compound	symmetry	case	functional	remark	a [Å]	cell length c [Å]	longest center-to-vertex distance in the Sr coordination polyhedron [Å]	average strain perpendicular to the loading direction [%]
SrLaAg2Ga2	P-3m1	+1.2% uniaxial strain along [11-20]	r2SCAN	doubtful: the k-mesh, or the interpolation on it, may be too coarse	4.672	7.979	3.989	-0.729